Simulation summary

When the B<sub>C</sub>–B<sub>C</sub> pair in 3C-silicon carbide (3C polytype, charge -1, spin 1/2, about C2v symmetry, nucleus: Si with 2 C at 1.88 Å and 2 B at 1.96 to 1.97 Å, 1.96 Å from the atom with the most spin) is calculated with PBEsol on HSE06 geometries, the net spin within the atom's Voronoi cell is 0.097 electrons.

We ran DD-PBE0 on HSE06 geometries on W on Hf's site next to a vacancy of O in monoclinic HfO2 (space group P21/c) (charge -2, spin 1, on the O site with 3 Hf at a mean 2.08 Å, about C1 symmetry, nucleus: Hf with 7 O at 2.04 to 2.25 Å, 3.83 Å from the atom with the most spin) (remark: the ground state is unsure) and found that its net spin within the atom's Voronoi cell is 0.005 electrons.

When the Se<sub>Si</sub>–In<sub>Si</sub> pair in silicon (charge 0, spin 1/2, about C3v symmetry, nucleus: In with 3 Si at 2.51 Å and 1 Se at 2.74 Å, part of the defect, 4.12 Å from the atom with the most spin) is calculated with r2SCAN on HSE06 geometries (remark: probably depends on the cell's size), the net spin within the atom's Voronoi cell is 0.016 electrons.